PbMg4GeV2O12 in I-42d, temperature: 300 / Boltzmann equation in PET-MAD, on a structure that the potential relaxed and DFT didn't / ratio of coherences' conductivity κC to total lattice thermal conductivity at 300 K (Boltzmann equation, machine-learned force field): 42.10 % / relative contribution of four-phonon processes to the scattering of heat-carrying modes at 300 K, from the Boltzmann transport equation with a machine-learned potential: 3.9 % / Λ50 at 300 K (phonon BTE, MLIP): 24.3 nm / a-axis lattice thermal conductivity at 300 K (BTE, machine-learned potential): 1.95 W m-1 K-1 / b-axis lattice thermal conductivity at 300 K (machine-learned interatomic potential, phonon BTE): 1.95 W m-1 K-1 / phonon thermal conductivity along the c axis at 300 K from the BTE with an ML potential: 1.54 W m-1 K-1
Ca2PtO4 in Pbam, temperature: 300 / Boltzmann equation in PET-MAD, on a structure that the potential relaxed and DFT didn't / ratio of coherences' conductivity κC to total lattice thermal conductivity at 300 K (Boltzmann equation, machine-learned force field): 1.81 % / relative contribution of four-phonon processes to the scattering of heat-carrying modes at 300 K, from the Boltzmann transport equation with a machine-learned potential: 7.0 % / Λ50 at 300 K (phonon BTE, MLIP): 42.0 nm / a-axis lattice thermal conductivity at 300 K (BTE, machine-learned potential): 7.81 W m-1 K-1 / b-axis lattice thermal conductivity at 300 K (machine-learned interatomic potential, phonon BTE): 11.49 W m-1 K-1 / phonon thermal conductivity along the c axis at 300 K from the BTE with an ML potential: 28.65 W m-1 K-1
TiPtGe in F-43m, temperature: 300 / Boltzmann equation in PET-MAD, on a structure that the potential relaxed and DFT didn't / ratio of coherences' conductivity κC to total lattice thermal conductivity at 300 K (Boltzmann equation, machine-learned force field): 0.59 % / relative contribution of four-phonon processes to the scattering of heat-carrying modes at 300 K, from the Boltzmann transport equation with a machine-learned potential: 4.5 % / Λ50 at 300 K (phonon BTE, MLIP): 272.7 nm / a-axis lattice thermal conductivity at 300 K (BTE, machine-learned potential): 26.83 W m-1 K-1 / b-axis lattice thermal conductivity at 300 K (machine-learned interatomic potential, phonon BTE): 26.83 W m-1 K-1 / phonon thermal conductivity along the c axis at 300 K from the BTE with an ML potential: 26.83 W m-1 K-1
zinc difluoride in Pa-3, temperature: 300 / Boltzmann equation in PET-MAD, on a structure that the potential relaxed and DFT didn't / ratio of coherences' conductivity κC to total lattice thermal conductivity at 300 K (Boltzmann equation, machine-learned force field): 13.52 % / relative contribution of four-phonon processes to the scattering of heat-carrying modes at 300 K, from the Boltzmann transport equation with a machine-learned potential: 7.0 % / Λ50 at 300 K (phonon BTE, MLIP): 8.4 nm / a-axis lattice thermal conductivity at 300 K (BTE, machine-learned potential): 4.65 W m-1 K-1 / b-axis lattice thermal conductivity at 300 K (machine-learned interatomic potential, phonon BTE): 4.65 W m-1 K-1 / phonon thermal conductivity along the c axis at 300 K from the BTE with an ML potential: 4.65 W m-1 K-1
MnGeB2O6 in P312, temperature: 300 / Boltzmann equation in PET-MAD, on a structure that the potential relaxed and DFT didn't / ratio of coherences' conductivity κC to total lattice thermal conductivity at 300 K (Boltzmann equation, machine-learned force field): 1.35 % / relative contribution of four-phonon processes to the scattering of heat-carrying modes at 300 K, from the Boltzmann transport equation with a machine-learned potential: 2.7 % / Λ50 at 300 K (phonon BTE, MLIP): 41.8 nm / a-axis lattice thermal conductivity at 300 K (BTE, machine-learned potential): 17.87 W m-1 K-1 / b-axis lattice thermal conductivity at 300 K (machine-learned interatomic potential, phonon BTE): 17.87 W m-1 K-1 / phonon thermal conductivity along the c axis at 300 K from the BTE with an ML potential: 14.61 W m-1 K-1
Rb2UMoSb2O12 in P21, temperature: 300 / Boltzmann equation in PET-OMat, on a structure that the potential relaxed and DFT didn't / ratio of coherences' conductivity κC to total lattice thermal conductivity at 300 K (Boltzmann equation, machine-learned force field): 47.00 % / relative contribution of four-phonon processes to the scattering of heat-carrying modes at 300 K, from the Boltzmann transport equation with a machine-learned potential: 8.0 % / Λ50 at 300 K (phonon BTE, MLIP): 2.0 nm / a-axis lattice thermal conductivity at 300 K (BTE, machine-learned potential): 1.09 W m-1 K-1 / b-axis lattice thermal conductivity at 300 K (machine-learned interatomic potential, phonon BTE): 1.20 W m-1 K-1 / phonon thermal conductivity along the c axis at 300 K from the BTE with an ML potential: 1.12 W m-1 K-1
Cs2Hg2CdSe4 in Ibam, temperature: 300 / Boltzmann equation in PET-MAD, on a structure that the potential relaxed and DFT didn't / ratio of coherences' conductivity κC to total lattice thermal conductivity at 300 K (Boltzmann equation, machine-learned force field): 30.96 % / relative contribution of four-phonon processes to the scattering of heat-carrying modes at 300 K, from the Boltzmann transport equation with a machine-learned potential: 21.5 % / Λ50 at 300 K (phonon BTE, MLIP): 7.8 nm / a-axis lattice thermal conductivity at 300 K (BTE, machine-learned potential): 0.42 W m-1 K-1 / b-axis lattice thermal conductivity at 300 K (machine-learned interatomic potential, phonon BTE): 0.39 W m-1 K-1 / phonon thermal conductivity along the c axis at 300 K from the BTE with an ML potential: 0.35 W m-1 K-1
MgZnS2 in P-4m2, temperature: 300 / Boltzmann equation in PET-MAD, on a structure that the potential relaxed and DFT didn't / ratio of coherences' conductivity κC to total lattice thermal conductivity at 300 K (Boltzmann equation, machine-learned force field): 0.33 % / relative contribution of four-phonon processes to the scattering of heat-carrying modes at 300 K, from the Boltzmann transport equation with a machine-learned potential: 8.6 % / Λ50 at 300 K (phonon BTE, MLIP): 108.7 nm / a-axis lattice thermal conductivity at 300 K (BTE, machine-learned potential): 22.50 W m-1 K-1 / b-axis lattice thermal conductivity at 300 K (machine-learned interatomic potential, phonon BTE): 22.50 W m-1 K-1 / phonon thermal conductivity along the c axis at 300 K from the BTE with an ML potential: 17.09 W m-1 K-1
barium zinc tungstate in Fm-3m, temperature: 300 / Boltzmann equation in PET-MAD, on a structure that the potential relaxed and DFT didn't / ratio of coherences' conductivity κC to total lattice thermal conductivity at 300 K (Boltzmann equation, machine-learned force field): 6.51 % / relative contribution of four-phonon processes to the scattering of heat-carrying modes at 300 K, from the Boltzmann transport equation with a machine-learned potential: 12.0 % / Λ50 at 300 K (phonon BTE, MLIP): 10.3 nm / a-axis lattice thermal conductivity at 300 K (BTE, machine-learned potential): 4.83 W m-1 K-1 / b-axis lattice thermal conductivity at 300 K (machine-learned interatomic potential, phonon BTE): 4.83 W m-1 K-1 / phonon thermal conductivity along the c axis at 300 K from the BTE with an ML potential: 4.83 W m-1 K-1
Ba4Al6O12Te in I-43m, temperature: 300 / Boltzmann equation in PET-MAD, on a structure that the potential relaxed and DFT didn't / ratio of coherences' conductivity κC to total lattice thermal conductivity at 300 K (Boltzmann equation, machine-learned force field): 13.00 % / relative contribution of four-phonon processes to the scattering of heat-carrying modes at 300 K, from the Boltzmann transport equation with a machine-learned potential: 5.0 % / Λ50 at 300 K (phonon BTE, MLIP): 11.1 nm / a-axis lattice thermal conductivity at 300 K (BTE, machine-learned potential): 3.41 W m-1 K-1 / b-axis lattice thermal conductivity at 300 K (machine-learned interatomic potential, phonon BTE): 3.41 W m-1 K-1 / phonon thermal conductivity along the c axis at 300 K from the BTE with an ML potential: 3.41 W m-1 K-1
YDS in C2/m, temperature: 300 / Boltzmann equation in PET-MAD, on a structure that the potential relaxed and DFT didn't / ratio of coherences' conductivity κC to total lattice thermal conductivity at 300 K (Boltzmann equation, machine-learned force field): 3.20 % / relative contribution of four-phonon processes to the scattering of heat-carrying modes at 300 K, from the Boltzmann transport equation with a machine-learned potential: 11.0 % / Λ50 at 300 K (phonon BTE, MLIP): 36.7 nm / a-axis lattice thermal conductivity at 300 K (BTE, machine-learned potential): 11.06 W m-1 K-1 / b-axis lattice thermal conductivity at 300 K (machine-learned interatomic potential, phonon BTE): 6.55 W m-1 K-1 / phonon thermal conductivity along the c axis at 300 K from the BTE with an ML potential: 8.02 W m-1 K-1
cesium stannate in Cmce, temperature: 300 / Boltzmann equation in PET-MAD, on a structure that the potential relaxed and DFT didn't / ratio of coherences' conductivity κC to total lattice thermal conductivity at 300 K (Boltzmann equation, machine-learned force field): 29.50 % / relative contribution of four-phonon processes to the scattering of heat-carrying modes at 300 K, from the Boltzmann transport equation with a machine-learned potential: 19.1 % / Λ50 at 300 K (phonon BTE, MLIP): 5.4 nm / a-axis lattice thermal conductivity at 300 K (BTE, machine-learned potential): 1.04 W m-1 K-1 / b-axis lattice thermal conductivity at 300 K (machine-learned interatomic potential, phonon BTE): 0.51 W m-1 K-1 / phonon thermal conductivity along the c axis at 300 K from the BTE with an ML potential: 0.64 W m-1 K-1
Cs2RbInAs2 in Ibam, temperature: 300 / Boltzmann equation in PET-MAD, on a structure that the potential relaxed and DFT didn't / ratio of coherences' conductivity κC to total lattice thermal conductivity at 300 K (Boltzmann equation, machine-learned force field): 12.00 % / relative contribution of four-phonon processes to the scattering of heat-carrying modes at 300 K, from the Boltzmann transport equation with a machine-learned potential: 17.0 % / Λ50 at 300 K (phonon BTE, MLIP): 13.9 nm / a-axis lattice thermal conductivity at 300 K (BTE, machine-learned potential): 0.65 W m-1 K-1 / b-axis lattice thermal conductivity at 300 K (machine-learned interatomic potential, phonon BTE): 0.45 W m-1 K-1 / phonon thermal conductivity along the c axis at 300 K from the BTE with an ML potential: 0.84 W m-1 K-1
NaCuO2 in C2/m, temperature: 300 / Boltzmann equation in PET-MAD, on a structure that the potential relaxed and DFT didn't / ratio of coherences' conductivity κC to total lattice thermal conductivity at 300 K (Boltzmann equation, machine-learned force field): 1.50 % / relative contribution of four-phonon processes to the scattering of heat-carrying modes at 300 K, from the Boltzmann transport equation with a machine-learned potential: 13.9 % / Λ50 at 300 K (phonon BTE, MLIP): 25.4 nm / a-axis lattice thermal conductivity at 300 K (BTE, machine-learned potential): 5.93 W m-1 K-1 / b-axis lattice thermal conductivity at 300 K (machine-learned interatomic potential, phonon BTE): 35.33 W m-1 K-1 / phonon thermal conductivity along the c axis at 300 K from the BTE with an ML potential: 7.72 W m-1 K-1
Pb3BiNiNb3O13 in Cc, temperature: 300 / Boltzmann equation in PET-OMat, on a structure that the potential relaxed and DFT didn't / ratio of coherences' conductivity κC to total lattice thermal conductivity at 300 K (Boltzmann equation, machine-learned force field): 65.79 % / relative contribution of four-phonon processes to the scattering of heat-carrying modes at 300 K, from the Boltzmann transport equation with a machine-learned potential: 15.0 % / Λ50 at 300 K (phonon BTE, MLIP): 3.3 nm / a-axis lattice thermal conductivity at 300 K (BTE, machine-learned potential): 0.85 W m-1 K-1 / b-axis lattice thermal conductivity at 300 K (machine-learned interatomic potential, phonon BTE): 1.01 W m-1 K-1 / phonon thermal conductivity along the c axis at 300 K from the BTE with an ML potential: 0.86 W m-1 K-1
Rb4Ga4Ge19 in P-43n, temperature: 300 / Boltzmann equation in PET-MAD, on a structure that the potential relaxed and DFT didn't / ratio of coherences' conductivity κC to total lattice thermal conductivity at 300 K (Boltzmann equation, machine-learned force field): 13.79 % / relative contribution of four-phonon processes to the scattering of heat-carrying modes at 300 K, from the Boltzmann transport equation with a machine-learned potential: 15.8 % / Λ50 at 300 K (phonon BTE, MLIP): 37.8 nm / a-axis lattice thermal conductivity at 300 K (BTE, machine-learned potential): 1.95 W m-1 K-1 / b-axis lattice thermal conductivity at 300 K (machine-learned interatomic potential, phonon BTE): 1.95 W m-1 K-1 / phonon thermal conductivity along the c axis at 300 K from the BTE with an ML potential: 1.95 W m-1 K-1
Sc6WO12 in R-3, temperature: 300 / Boltzmann equation in PET-MAD, on a structure that the potential relaxed and DFT didn't / ratio of coherences' conductivity κC to total lattice thermal conductivity at 300 K (Boltzmann equation, machine-learned force field): 25.86 % / relative contribution of four-phonon processes to the scattering of heat-carrying modes at 300 K, from the Boltzmann transport equation with a machine-learned potential: 12.2 % / Λ50 at 300 K (phonon BTE, MLIP): 4.7 nm / a-axis lattice thermal conductivity at 300 K (BTE, machine-learned potential): 2.51 W m-1 K-1 / b-axis lattice thermal conductivity at 300 K (machine-learned interatomic potential, phonon BTE): 2.51 W m-1 K-1 / phonon thermal conductivity along the c axis at 300 K from the BTE with an ML potential: 2.53 W m-1 K-1
Be5Te4Se in R3m, temperature: 300 / Boltzmann equation in PET-MAD, on a structure that the potential relaxed and DFT didn't / ratio of coherences' conductivity κC to total lattice thermal conductivity at 300 K (Boltzmann equation, machine-learned force field): 1.61 % / relative contribution of four-phonon processes to the scattering of heat-carrying modes at 300 K, from the Boltzmann transport equation with a machine-learned potential: 10.2 % / Λ50 at 300 K (phonon BTE, MLIP): 119.7 nm / a-axis lattice thermal conductivity at 300 K (BTE, machine-learned potential): 42.01 W m-1 K-1 / b-axis lattice thermal conductivity at 300 K (machine-learned interatomic potential, phonon BTE): 42.01 W m-1 K-1 / phonon thermal conductivity along the c axis at 300 K from the BTE with an ML potential: 25.74 W m-1 K-1
silicon carbide in F-43m, temperature: 300, grain: 20 / Boltzmann equation in PET-MAD, on a structure that the potential relaxed and DFT didn't / ratio of coherences' conductivity κC to total lattice thermal conductivity at 300 K (Boltzmann equation, machine-learned force field): 1.34 % / relative contribution of four-phonon processes to the scattering of heat-carrying modes at 300 K, from the Boltzmann transport equation with a machine-learned potential: 2.0 % / Λ50 at 300 K (phonon BTE, MLIP): 664.2 nm / a-axis lattice thermal conductivity at 300 K (BTE, machine-learned potential): 484.34 W m-1 K-1 / b-axis lattice thermal conductivity at 300 K (machine-learned interatomic potential, phonon BTE): 484.34 W m-1 K-1 / phonon thermal conductivity along the c axis at 300 K from the BTE with an ML potential: 484.34 W m-1 K-1; vs experiment: thermal conductivity = 490 W/(m K) (β (3C), single crystal, 300 K), thermal conductivity = 4.9 W/(cm K) (β)
CsNi3ScHf2Te6 in P31m, temperature: 300 / Boltzmann equation in PET-MAD, on a structure that the potential relaxed and DFT didn't / ratio of coherences' conductivity κC to total lattice thermal conductivity at 300 K (Boltzmann equation, machine-learned force field): 8.61 % / relative contribution of four-phonon processes to the scattering of heat-carrying modes at 300 K, from the Boltzmann transport equation with a machine-learned potential: 6.5 % / Λ50 at 300 K (phonon BTE, MLIP): 19.6 nm / a-axis lattice thermal conductivity at 300 K (BTE, machine-learned potential): 1.48 W m-1 K-1 / b-axis lattice thermal conductivity at 300 K (machine-learned interatomic potential, phonon BTE): 1.48 W m-1 K-1 / phonon thermal conductivity along the c axis at 300 K from the BTE with an ML potential: 0.15 W m-1 K-1
LiAg3Si2O6 in Pca2_1, temperature: 300 / Boltzmann equation in PET-MAD, on a structure that the potential relaxed and DFT didn't / ratio of coherences' conductivity κC to total lattice thermal conductivity at 300 K (Boltzmann equation, machine-learned force field): 52.31 % / relative contribution of four-phonon processes to the scattering of heat-carrying modes at 300 K, from the Boltzmann transport equation with a machine-learned potential: 12.5 % / Λ50 at 300 K (phonon BTE, MLIP): 1.3 nm / a-axis lattice thermal conductivity at 300 K (BTE, machine-learned potential): 0.98 W m-1 K-1 / b-axis lattice thermal conductivity at 300 K (machine-learned interatomic potential, phonon BTE): 1.35 W m-1 K-1 / phonon thermal conductivity along the c axis at 300 K from the BTE with an ML potential: 0.76 W m-1 K-1
La2NiO4 in P4_2/ncm, temperature: 300 / Boltzmann equation in PET-OMat, on a structure that the potential relaxed and DFT didn't / ratio of coherences' conductivity κC to total lattice thermal conductivity at 300 K (Boltzmann equation, machine-learned force field): 31.34 % / relative contribution of four-phonon processes to the scattering of heat-carrying modes at 300 K, from the Boltzmann transport equation with a machine-learned potential: 10.8 % / Λ50 at 300 K (phonon BTE, MLIP): 5.4 nm / a-axis lattice thermal conductivity at 300 K (BTE, machine-learned potential): 2.08 W m-1 K-1 / b-axis lattice thermal conductivity at 300 K (machine-learned interatomic potential, phonon BTE): 2.08 W m-1 K-1 / phonon thermal conductivity along the c axis at 300 K from the BTE with an ML potential: 2.12 W m-1 K-1
NaAlGe in P63mc, temperature: 300 / Boltzmann equation in PET-MAD, on a structure that the potential relaxed and DFT didn't / ratio of coherences' conductivity κC to total lattice thermal conductivity at 300 K (Boltzmann equation, machine-learned force field): 3.25 % / relative contribution of four-phonon processes to the scattering of heat-carrying modes at 300 K, from the Boltzmann transport equation with a machine-learned potential: 5.8 % / Λ50 at 300 K (phonon BTE, MLIP): 20.5 nm / a-axis lattice thermal conductivity at 300 K (BTE, machine-learned potential): 5.41 W m-1 K-1 / b-axis lattice thermal conductivity at 300 K (machine-learned interatomic potential, phonon BTE): 5.41 W m-1 K-1 / phonon thermal conductivity along the c axis at 300 K from the BTE with an ML potential: 5.39 W m-1 K-1
MgVO2 in R-3m, temperature: 300 / Boltzmann equation in PET-OMat, on a structure that the potential relaxed and DFT didn't / ratio of coherences' conductivity κC to total lattice thermal conductivity at 300 K (Boltzmann equation, machine-learned force field): 0.84 % / relative contribution of four-phonon processes to the scattering of heat-carrying modes at 300 K, from the Boltzmann transport equation with a machine-learned potential: 12.9 % / Λ50 at 300 K (phonon BTE, MLIP): 20.8 nm / a-axis lattice thermal conductivity at 300 K (BTE, machine-learned potential): 25.39 W m-1 K-1 / b-axis lattice thermal conductivity at 300 K (machine-learned interatomic potential, phonon BTE): 25.39 W m-1 K-1 / phonon thermal conductivity along the c axis at 300 K from the BTE with an ML potential: 19.41 W m-1 K-1